Calculated properties

We ran r²SCAN+rVV10 on the 237Np Mössbauer spectrum of K3NpV2Se6 in C2/m and found that its isomer shift against NpAl2 (Np) is 3 mm/s.
When the 237Np Mössbauer spectrum of NpCuFrTe₃ in Cmcm, No. 63 is calculated with r²SCAN+rVV10, the isomer shift against NpAl2 (Np) is 7 mm/s.
When the 237Np Mössbauer spectrum of LiNpSb2O8 in Cmmm is calculated with r²SCAN, the isomer shift against NpAl2 (Np) is -36 mm/s.
We ran r²SCAN+rVV10 on the 237Np Mössbauer spectrum of Cs3U3NpS8 in R-3m and found that its isomer shift against NpAl2 (Np) is 19 mm/s.
When the 237Np Mössbauer spectrum of KLi3Np2S6 in C2/m is calculated with r²SCAN, the isomer shift against NpAl2 (Np) is -4 mm/s.
We ran r²SCAN+rVV10 on the 237Np Mössbauer spectrum of KPdNpTe3 in P21/m and found that its isomer shift against NpAl2 (Np) is 11 mm/s.
We ran r²SCAN on the 237Np Mössbauer spectrum of NpRbCs₂F₈ in I4̄m2, No. 119 and found that its isomer shift against NpAl2 (Np) is -35 mm/s.
We ran r²SCAN on the 237Np Mössbauer spectrum of CsKNpCl6 in P-31c and found that its isomer shift against NpAl2 (Np) is -5 mm/s.
When the 237Np Mössbauer spectrum of NpY₃Rb₃S₈ in R3̄m, No. 166 is calculated with r²SCAN+rVV10, the isomer shift against NpAl2 (Np) is -5 mm/s.
We ran r²SCAN on the 237Np Mössbauer spectrum of VNp₂Na₃N₆ in C2/m, No. 12 and found that its isomer shift against NpAl2 (Np) is -45 mm/s.
When the 237Np Mössbauer spectrum of NpGe2F8 in C2/m is calculated with r²SCAN+rVV10, the isomer shift against NpAl2 (Np) is 0.00 mm/s.
We ran r²SCAN on the 237Np Mössbauer spectrum of Mg2PtNpO8 in Cmmm and found that its isomer shift against NpAl2 (Np) is -62 mm/s.
We ran r²SCAN on the 237Np Mössbauer spectrum of NpCe₂BaN₅ in Immm, No. 71 and found that its isomer shift against NpAl2 (Np) is -54 mm/s.
We ran r²SCAN+rVV10 on the 237Np Mössbauer spectrum of NpSc₃Rb₃S₈ in R3̄m, No. 166 and found that its isomer shift against NpAl2 (Np) is -5 mm/s.
We ran r²SCAN on the 237Np Mössbauer spectrum of NpNiRa₂O₆ in Fm3̄m, No. 225 and found that its isomer shift against NpAl2 (Np) is -58 mm/s and its quadrupole coupling (Np) is 0.00 mm/s.
When the 237Np Mössbauer spectrum of Cs4Ag3NpBr12 in Im-3m is calculated with r²SCAN, the isomer shift against NpAl2 (Np) is 0.00 mm/s and the quadrupole coupling (Np) is 0.00 mm/s.